## Cs2F6GaK (Fm-3m)
r2SCAN meta-GGA results
volume: 18.1 Å³ per atom

## SnPt2S3Se3 (P3m1), -2.4% biaxial strain in the (0001) plane
rVV10 results
volume: 21.6 Å³ per atom